With r2SCAN, we obtain for TiFeAs (Pnma) a bulk modulus of 147 GPa.

Calculations on scandium monosilicide(210) (Pnma) with r2SCAN yield a surface energy σ of 1.3 J/m^2.

Calculations on IrSb2 (P2_1/c) with HSE06 yield a computed direct band gap of 1.12 eV.

With r2SCAN, we obtain for Pt4Ni5(211) (I4/mmm) a surface energy σ of 2.0 J/m^2.

Calculations on Zn2CdSrS4 (I-42m) with r2SCAN yield an E_f of -1.1 eV/atom.

Calculations on the (2-1-13) surface of Ag6MnCl12 (R-3) with r2SCAN+rVV10 yield a work function Φ of 7.0 eV.

With Boltzmann equation in the hybrid HSE06, we obtain for Mg2GaPN4 (Pmn21) (temperature: 300) an average lattice thermal conductivity at 300 K from the Boltzmann transport equation (HSE06) of 44.58 W/(m·K), a lattice thermal conductivity along the least conductive direction at 300 K (BTE, HSE06) of 33.76 W/(m·K), a κ_L anisotropy (max/min) at 300 K from the HSE06 phonon BTE of 1.53, an average phonon linewidth as a percentage of frequency at 300 K from a BTE calculation at the HSE06 level of 0.56 % and a coherence fraction κ_C/κ_L at 300 K (HSE06, BTE) of 0.48 %.

With r2SCAN+U, we obtain for V4O7F5 (P1) a net magnetic moment μ of 0.0 μB per atom.

With r2SCANh, we obtain for WTiZnBa3O9 (P3m1) an ε_∞ of 4.50, a lowest zone-center optical phonon frequency of 97 1/cm and a highest phonon frequency at Γ with the non-analytical term correction of 820 1/cm.

Calculations on Zr3Sc5N8 (R-3m) with r2SCAN yield a theoretical density of 5.46 g cm⁻³, an E_compound − E_competing phases of 3 meV/atom, an E_coh per atom of 6.84 eV/atom and a DOS at the Fermi level of 0.21 per eV per atom.

Calculations on pyrite-type MgSe2 (Pa-3) with r2SCAN yield a bulk modulus of 55 GPa.

Calculations on In3Pd2 (P-3m1) with r2SCAN+rVV10 yield a shear modulus of 46 GPa and a Young modulus of 121 GPa.

With r2SCAN, we obtain for BeLi2SiS4(301) (I-4) a surface energy σ of 0.6 J/m^2.

Calculations on Sr2Sb2O7 (Imma) with r2SCAN yield an ε_∞ of 3.70, a lowest zone-center optical phonon frequency of 60 1/cm, a highest phonon frequency at Γ with the non-analytical term correction of 776 1/cm and a mean polar phonon frequency of 133 1/cm.

Calculations on ZrSc2O5 (Pnma) with HSE06 yield a computed direct band gap of 4.93 eV, a computed E_g^SOC of 4.93 eV, a theoretical density of 4.45 g cm⁻³ and an E_compound − E_competing phases of 147 meV/atom.

With Boltzmann equation in the hybrid HSE06, we obtain for NiMnSb2O6 (C2/c) (temperature: 300) (remark: without scattering by spins) an average lattice thermal conductivity at 300 K from the Boltzmann transport equation (HSE06) of 4.14 W/(m·K), a lattice thermal conductivity along the least conductive direction at 300 K (BTE, HSE06) of 3.35 W/(m·K) and a κ_L anisotropy (max/min) at 300 K from the HSE06 phonon BTE of 1.64.